DFT results

When tetragonal Ba3Bi2O5Se (space group P4/mmm, No. 123) (lattice fixed to that of Ba3In2O5Se) is calculated with DFT-PBEsol (remark: without LO-TO splitting), the highest-frequency Γ mode without LO–TO splitting is 539 cm⁻¹.
When tetragonal LaYCuZn (space group P4mm, No. 99) is calculated with MACE-MPA-0 (machine-learned potential) (remark: without LO-TO splitting), the highest-frequency Γ mode without LO–TO splitting is 126 cm⁻¹.
When D022 VNi3 is calculated with DFT-HSE06 (remark: without LO-TO splitting), the highest-frequency Γ mode without LO–TO splitting is 286 cm⁻¹.
We ran DFT-PBEsol on spinel cadmium indate (space group Fd-3m, No. 227) (remark: without LO-TO splitting) and found that its highest-frequency Γ mode without LO–TO splitting is 581 cm⁻¹.
We ran DFT-HSE06 on orthorhombic Au5Al3 (space group Cmmm, No. 65) (remark: without LO-TO splitting) and found that its highest-frequency Γ mode without LO–TO splitting is 283 cm⁻¹.
We ran DFT-r2SCAN on monoclinic In2C3N6 (space group C2/m, No. 12) (-3% [100] uniaxial strain) (remark: without LO-TO splitting) and found that its highest-frequency Γ mode without LO–TO splitting is 2136 cm⁻¹.
When tetragonal CuAgHgSnS4 (space group I-4, No. 82) is calculated with DFT-r2SCAN (remark: without LO-TO splitting), the highest-frequency Γ mode without LO–TO splitting is 334 cm⁻¹.
We ran r2SCAN+D3(BJ) on FrNa2AsTe4 (space group I-42m) (remark: without LO-TO splitting) and found that its highest-frequency Γ mode without LO–TO splitting is 233 cm⁻¹.